DFT results

| crystal | symmetry | method | result |
|---|---|---|---|
| Ba8PdIn2 | C2/m, monoclinic | r2SCAN | ⟨V_Bader⟩(Ba) 38.9 Å3; ⟨V_Bader⟩(Pd) 51.3 Å3; ⟨V_Bader⟩(In) 63.0 Å3 |
| FrBa2Nb3O10 | P4/mmm | r2SCAN | ⟨V_Bader⟩(Fr) 37.6 Å3; ⟨V_Bader⟩(Ba) 20.9 Å3; ⟨V_Bader⟩(Nb) 9.5 Å3; ⟨V_Bader⟩(O) 14.4 Å3 |
| Pd8AuSb2 | C2/m, monoclinic | r2SCAN | ⟨V_Bader⟩(Pd) 16.1 Å3; ⟨V_Bader⟩(Au) 18.5 Å3; ⟨V_Bader⟩(Sb) 16.9 Å3 |
| C12H10Br3N2Sb | P-1 | r2SCAN+rVV10 | ⟨V_Bader⟩(N) 14.2 Å3; ⟨V_Bader⟩(H) 6.1 Å3; ⟨V_Bader⟩(C) 10.8 Å3; ⟨V_Bader⟩(Sb) 20.6 Å3; ⟨V_Bader⟩(Br) 38.2 Å3 |
| KBBr4 | Pmn21, orthorhombic | r2SCAN+rVV10 | ⟨V_Bader⟩(K) 22.6 Å3; ⟨V_Bader⟩(B) 4.4 Å3; ⟨V_Bader⟩(Br) 38.6 Å3 |
| La3Hf | I4/mmm, tetragonal | r2SCAN | ⟨V_Bader⟩(Hf) 37.6 Å3; ⟨V_Bader⟩(La) 29.8 Å3 |
| MgCrO3 | P-1, triclinic | r2SCAN+U | ⟨V_Bader⟩(Mg) 4.7 Å3; ⟨V_Bader⟩(Cr) 6.8 Å3; ⟨V_Bader⟩(O) 12.5 Å3 |
| CuZnP4O12 | C2/c, monoclinic | r2SCAN+U | ⟨V_Bader⟩(Cu) 8.8 Å3; ⟨V_Bader⟩(Zn) 8.8 Å3; ⟨V_Bader⟩(P) 2.8 Å3; ⟨V_Bader⟩(O) 15.1 Å3 |
| Eu2Ni12P7 | P-6, hexagonal | r2SCAN | ⟨V_Bader⟩(Eu) 15.9 Å3; ⟨V_Bader⟩(Ni) 10.7 Å3; ⟨V_Bader⟩(P) 14.6 Å3 |
| Ba7PdAg4 | Cm, monoclinic | r2SCAN | ⟨V_Bader⟩(Ba) 37.1 Å3; ⟨V_Bader⟩(Pd) 44.0 Å3; ⟨V_Bader⟩(Ag) 50.8 Å3 |
| NiPdAs | Pnma, orthorhombic | r2SCAN | ⟨V_Bader⟩(Ni) 10.6 Å3; ⟨V_Bader⟩(Pd) 16.0 Å3; ⟨V_Bader⟩(As) 15.8 Å3 |
| MgTa2Ru5B2 | P4/mbm, tetragonal | r2SCAN | ⟨V_Bader⟩(Mg) 4.7 Å3; ⟨V_Bader⟩(Ta) 13.1 Å3; ⟨V_Bader⟩(Ru) 16.8 Å3; ⟨V_Bader⟩(B) 7.1 Å3 |
| YCu2 | Imma, orthorhombic | r2SCAN | ⟨V_Bader⟩(Y) 15.8 Å3; ⟨V_Bader⟩(Cu) 18.6 Å3 |
| Ca2Ag2Zn3 | C2/m, monoclinic | r2SCAN | ⟨V_Bader⟩(Ca) 14.7 Å3; ⟨V_Bader⟩(Ag) 26.5 Å3; ⟨V_Bader⟩(Zn) 20.6 Å3 |
| barentsite (Na7Al(CO3)2(HCO3)2F4) | - | r2SCAN | ⟨V_Bader⟩(Na) 8.1 Å3; ⟨V_Bader⟩(Al) 3.1 Å3; ⟨V_Bader⟩(H) 1.3 Å3; ⟨V_Bader⟩(C) 3.1 Å3; ⟨V_Bader⟩(O) 15.7 Å3; ⟨V_Bader⟩(F) 14.8 Å3 |
| Rb2Ag2GeS4 | C2/c, monoclinic | r2SCAN+rVV10 | ⟨V_Bader⟩(Rb) 27.4 Å3; ⟨V_Bader⟩(Ag) 22.9 Å3; ⟨V_Bader⟩(Ge) 12.6 Å3; ⟨V_Bader⟩(S) 29.5 Å3 |
| Rh3CuGa4 | I4/mmm, tetragonal | r2SCAN | ⟨V_Bader⟩(Rh) 16.5 Å3; ⟨V_Bader⟩(Cu) 12.4 Å3; ⟨V_Bader⟩(Ga) 11.7 Å3 |
| PtP2O6F2 | P-3 | r2SCAN+rVV10 | ⟨V_Bader⟩(Pt) 11.8 Å3; ⟨V_Bader⟩(P) 2.8 Å3; ⟨V_Bader⟩(O) 13.9 Å3; ⟨V_Bader⟩(F) 15.1 Å3 |
| ScPdAuIn | F-43m, cubic | r2SCAN | ⟨V_Bader⟩(Sc) 10.7 Å3; ⟨V_Bader⟩(Pd) 20.9 Å3; ⟨V_Bader⟩(Au) 23.8 Å3; ⟨V_Bader⟩(In) 17.6 Å3 |
| ScHfTi | P-6m2, hexagonal | r2SCAN | ⟨V_Bader⟩(Sc) 13.8 Å3; ⟨V_Bader⟩(Hf) 26.5 Å3; ⟨V_Bader⟩(Ti) 22.4 Å3 |
| CrCo2Ni9 | P4/mmm, tetragonal | r2SCAN | ⟨V_Bader⟩(Cr) 9.7 Å3; ⟨V_Bader⟩(Co) 10.4 Å3; ⟨V_Bader⟩(Ni) 11.0 Å3 |
| In2HfF6 | C2/m, monoclinic | r2SCAN+rVV10 | ⟨V_Bader⟩(In) 29.2 Å3; ⟨V_Bader⟩(Hf) 9.7 Å3; ⟨V_Bader⟩(F) 15.8 Å3 |
| Pd4Te | P-421c, tetragonal | r2SCAN | ⟨V_Bader⟩(Pd) 17.1 Å3; ⟨V_Bader⟩(Te) 17.4 Å3 |
| RbTcHCl6 | P1, triclinic | r2SCAN+rVV10 | ⟨V_Bader⟩(Rb) 28.1 Å3; ⟨V_Bader⟩(Tc) 12.4 Å3; ⟨V_Bader⟩(H) 2.5 Å3; ⟨V_Bader⟩(Cl) 28.6 Å3 |
| NaSrFeH6 | F-43m, cubic | r2SCAN | ⟨V_Bader⟩(Na) 9.3 Å3; ⟨V_Bader⟩(Sr) 18.1 Å3; ⟨V_Bader⟩(Fe) 11.2 Å3; ⟨V_Bader⟩(H) 9.8 Å3 |
| Ti6CuGa5 | Cmmm, orthorhombic | r2SCAN | ⟨V_Bader⟩(Ti) 11.8 Å3; ⟨V_Bader⟩(Cu) 16.8 Å3; ⟨V_Bader⟩(Ga) 19.1 Å3 |
| Sr2Pd3AuZn4 | P-4m2, tetragonal | r2SCAN | ⟨V_Bader⟩(Sr) 18.8 Å3; ⟨V_Bader⟩(Pd) 24.3 Å3; ⟨V_Bader⟩(Au) 25.3 Å3; ⟨V_Bader⟩(Zn) 16.3 Å3 |
| CuInZrSe3 | P21/m, monoclinic | r2SCAN | ⟨V_Bader⟩(Cu) 13.3 Å3; ⟨V_Bader⟩(In) 28.0 Å3; ⟨V_Bader⟩(Zr) 13.5 Å3; ⟨V_Bader⟩(Se) 30.4 Å3 |
| FeNi2Rh5 | I4/mmm, tetragonal | r2SCAN | ⟨V_Bader⟩(Fe) 9.8 Å3; ⟨V_Bader⟩(Ni) 10.5 Å3; ⟨V_Bader⟩(Rh) 14.5 Å3 |
| Mg5AuZn2 | I4/mcm, tetragonal | r2SCAN | ⟨V_Bader⟩(Mg) 7.6 Å3; ⟨V_Bader⟩(Au) 48.7 Å3; ⟨V_Bader⟩(Zn) 32.9 Å3 |
| Ca3Ag9Ga2 | Immm | r2SCAN | ⟨V_Bader⟩(Ca) 14.8 Å3; ⟨V_Bader⟩(Ag) 23.5 Å3; ⟨V_Bader⟩(Ga) 19.3 Å3 |
| CsTl2FeF6 | P21/c, monoclinic | r2SCAN+U | ⟨V_Bader⟩(Cs) 35.0 Å3; ⟨V_Bader⟩(Tl) 30.6 Å3; ⟨V_Bader⟩(Fe) 7.3 Å3; ⟨V_Bader⟩(F) 15.7 Å3 |